Ge$_{5}$Sn$_{3}$ (space group P3m1), -0.5% biaxial strain in the (0001) plane by PBE → energy relative to the unstrained structure 0.493 meV per atom, mean in-plane stress σ$_{∥}$ (positive = tensile) -0.582 GPa
Al$_{3}$GaMg$_{2}$O$_{8}$ (space group Cm), +1.5% uniaxial strain along [010] by PBEsol → energy relative to the unstrained structure 0.997 meV per atom, uniaxial normal stress (compression negative) 2.235 GPa
Cs2AgYCl6 (space group Fm-3m), +4.5% uniaxial strain along [001], other dimensions held by PET-MAD-S 1.6 (machine-learned potential) → energy relative to the unstrained structure 6.992 meV per atom, uniaxial normal stress (compression negative) 1.421 GPa
Nb$_{4}$P$_{5}$Ta (space group P$\bar{6}$m2), +2% biaxial strain in the (0001) plane, other dimensions held by PET-MAD-S 1.6 (machine-learned potential) → energy relative to the unstrained structure 13.99 meV per atom, mean in-plane stress σ$_{∥}$ (positive = tensile) 6.822 GPa
Ge$_{3}$Pd$_{5}$Pt (space group Amm2), -1.5% biaxial strain in the (001) plane by PET-OMAD-S (machine-learned potential) → energy relative to the unstrained structure 2.807 meV per atom, mean in-plane stress σ$_{∥}$ (positive = tensile) -2.006 GPa
CuGaSi (space group P4/nmm), -1.5% biaxial strain in the (001) plane by PBE (remark: doubtful) → energy relative to the unstrained structure 1.305 meV per atom
2H-AsIn, -3% biaxial strain in the (0001) plane by PBE → energy relative to the unstrained structure 18.71 meV per atom, mean in-plane stress σ$_{∥}$ (positive = tensile) -3.520 GPa
2H-CrSe$_{2}$, -2% biaxial strain in the (0001) plane by LDA → energy relative to the unstrained structure 10.60 meV per atom, mean in-plane stress σ$_{∥}$ (positive = tensile) -4.878 GPa
InN$_{2}$Sc (space group Pm), +1.5% uniaxial strain along [100] by PET-OMat-S (machine-learned potential) → energy relative to the unstrained structure 2.245 meV per atom, uniaxial normal stress (compression negative) 3.869 GPa
Mo4S7Se (space group P3m1), -1.5% biaxial strain in the (0001) plane by MACE-MPA-0+D3(BJ) (machine-learned potential) → energy relative to the unstrained structure 9.278 meV per atom, mean in-plane stress σ$_{∥}$ (positive = tensile) -5.678 GPa
Zr3Fe4Sb2 (space group P-62m), +4.5% uniaxial strain along [11-20] by MACE-MPA-0 (machine-learned potential) → energy relative to the unstrained structure 11.88 meV per atom, uniaxial normal stress (compression negative) 4.601 GPa
2H-Se$_{2}$W, +1.6% uniaxial strain along [1-100], other dimensions held by vdW-DF-cx → energy relative to the unstrained structure 3.040 meV per atom, uniaxial normal stress (compression negative) 2.945 GPa
FeSe, sheet, +1% uniaxial strain along a shortest lattice vector by MACE-MPA-0 (machine-learned potential) → energy relative to the unstrained structure 0.255 meV per atom, uniaxial stress (tension positive) 0.261 N/m
CSi$_{9}$ (space group Cm), -2.4% uniaxial strain along [001] by GFN1-xTB (tight binding) → energy relative to the unstrained structure 6.024 meV per atom, uniaxial normal stress (compression negative) -4.111 GPa
In$_{2}$N$_{5}$Sc$_{3}$ (space group I4/mmm), +1% biaxial strain in the (001) plane by MACE-MPA-0+D3(BJ) (machine-learned potential) → energy relative to the unstrained structure 2.788 meV per atom, mean in-plane stress σ$_{∥}$ (positive = tensile) 3.688 GPa
InN, -3.6% biaxial strain in the (11-20) plane, other dimensions held by PBEsol → energy relative to the unstrained structure 41.84 meV per atom, mean in-plane stress σ$_{∥}$ (positive = tensile) -12.60 GPa